Simulation summary

Crystal, Symmetry, Functional, V/N [Å³/atom]
monoclinic As1 F5 Sr2 Ti2, P2_1, r2SCAN+U, 16.1
W7Si3, P63/mmc, DFT-r2SCAN, 15.2
tetragonal O2 Sr1 Ti1, P4/mmm, r2SCAN+U, 14.1
Sr2Nb2O5, I4/mmm, DFT-r2SCAN, 14.2
hexagonal Be2 Te1 Zr2, P-6m2, DFT-r2SCAN, 17.9
Mn2Sc2Se5, Cm, r2SCAN+rVV10, 21.9
trigonal Nb1 Ni2 Pd9, P-3m1, DFT-r2SCAN, 14.6
orthorhombic B1 F8 Sb1, Cmcm, r2SCAN+rVV10, 12.8